PBEsol gives Ta self-diffusion along the Σ5 (310)[001] symmetric tilt grain boundary in bcc Ta (remark: the same calculation in r2SCAN missed its lab check) a v_Ta migration energy, [001] direction of 1.20 eV, a v_Ta migration energy, [1-30] direction of 1.20 eV, an activation energy for Ta self-interstitial migration along [001] of 0.88 eV and an activation energy for Ta self-interstitial migration along [1-30] of 0.88 eV.